crystal & space group & case & theory & remark & result \\
\hline
Ni3Sn4 & C2/m & (110) surface, 7.7 Å film & DFT (PBE) & - & surface energy 1.0 J/m2 \\
LaMg$_{4}$Si$_{3}$ & #123 & neutral H$_\text{i}$ center, 32-atom host supercell, chemical potentials taken from the elemental phases & PBE+D3(BJ) & doubtful: it includes the strain energy of another functional's geometry & formation energy 0.3 eV \\
AlNbN$_{2}$ & #166 & (11$\bar{2}$0) slab, slab thickness = 8.7 Å & DFT (PBEsol) & - & surface energy 2.9 J/m2 \\
TiGeSi$_{2}$N$_{4}$O$_{2}$ & #1 & - & DFT (PBEsol) & - & static dielectric constant 8 \\
Bi3SbTe6 & Pm & sheet, 1 layer & DFT (LDA) & - & electron effective mass 0.09 m_e \\
WC-type NbN & - & neutral B$_\text{i}$ center, N-rich limit, 36-atom supercell & DFT (PBEsol) & - & formation energy 4.2 eV \\
InGaSe2 & R3m & sheet, 1 layer & PBE+D3(BJ) & doubtful & electron affinity 4.4 eV \\
In$_{3}$Ga$_{2}$As$_{3}$Sb$_{2}$ & #160 & - & PET-OMat-S+D3(BJ) (machine-learned potential) & - & volume 29 Å³/atom \\
Ga3Al2P5 & R3m & (11-20) surface, 5.8 Å film & DFT (PBE) & - & mean distance to the nearest neighbour 2.357 Å; distance between the film's outermost nuclei 4.312 Å; shortest distance between two atoms 2.337 Å \\
In$_{4}$Al$_{3}$GaP$_{6}$As$_{2}$ & #6 & - & MACE-MPA-0+D3(BJ) (machine-learned potential) & - & bulk modulus 78 GPa \\
MgAg & R-3m & (11-20) surface, 8.9 Å film & DFT (LDA) & - & mean distance to the nearest neighbour 2.759 Å; distance between the film's outermost nuclei 7.691 Å; shortest distance between two atoms 2.664 Å \\
perovskite BaSnO$_{3}$ & - & neutral O$_\text{i}$ center, 40-atom host supercell, chemical potentials taken from the elemental phases & PBE+D3(BJ) & doubtful: it includes the strain energy of another functional's geometry & formation energy 1.5 eV \\